Crystal & System & Method & Remark & Result \\
\hline
first intermediate along the pathway for aqueous Ga–P cleavage by HCl in GaP modeled as the GaCl2(H2O)-PH2 cluster & 3 further explicit waters, etchant at 1 mol/L, its parts already together, a path on which the metal first binds the new group; at this point: with the bond whole and no new group other than water on the metal & ωB97M-V/SMD//B3LYP-D4 & - & Wiberg bond index of the Ga–P bond to the leaving group 0.59 \\
Ru(0001) with a (2×2) O adlayer at quarter-monolayer coverage in hcp hollows & gain peak (mostly the symmetric C-H stretch of CH3 bonded to In) in the infrared difference spectrum (after less before, reacting groups only, field normal to the surface, 20 cm-1 line width) of the step InMe3 → InMe2* + Me*, 1.0 nm² cell & r2SCAN+rVV10 & such values missed their lab check in r2SCAN+rVV10; the product may have lower forms & harmonic frequency 3022 cm-1 \\